r2SCAN meta-GGA predicts that Ba$_2$Zn$_4$GaSn$_3$ [#115] has a zz component of the Ba electric-field-gradient tensor in its principal axis system of 3.93 ×10²¹ V/m², a Ba quadrupolar asymmetry parameter η$_Q$ of 0.32, a magnitude of the Ba quadrupole coupling constant of 22.4 MHz, a frequency of the uppermost Ba NQR line of 11.4 MHz, a zz component of the Ga electric-field-gradient tensor in its principal axis system of -8.57 ×10²¹ V/m² and a Ga quadrupolar asymmetry parameter η$_Q$ of 0.00.
HSE06 hybrid DFT gives CsCl$_2$ [#139] a computed E$_g$ of 3.2 eV.
r2SCAN meta-GGA predicts that Ca2Fe2N3 [C2/m] has a B$_0$ of 114 GPa.
r2SCAN meta-GGA gives HfNb$_3$Co$_8$ [#156] a nearest-neighbour spacing d(Co–Co) of 2.37 Å, a d$_{NN}$(Nb–Co) of 2.74 Å and a d$_{NN}$(Hf–Co) of 2.81 Å.